{"compound": "C10H14Br2Ru", "space_group": "P-1", "method": "r2SCAN+rVV10", "4d orbital population per Ru atom (occupied states)": 6.7, "band center ε_4d − E_VBM of occupied Ru states [eV]": -1.58, "2p orbital population per C atom (occupied states)": 3.2, "1s orbital population per H atom (occupied states)": 0.6, "band center ε_1s − E_VBM of occupied H states [eV]": -5.46, "4p orbital population per Br atom (occupied states)": 5.4}
{"compound": "C18H26K2N2O4S4", "space_group": "P-1", "method": "r2SCAN+rVV10", "2p orbital population per N atom (occupied states)": 3.1, "band center ε_2p − E_VBM of occupied N states [eV]": -5.72, "1s orbital population per H atom (occupied states)": 0.6, "band center ε_1s − E_VBM of occupied H states [eV]": -6.67, "3p orbital population per S atom (occupied states)": 4.4, "band center ε_3p − E_VBM of occupied S states [eV]": -1.65}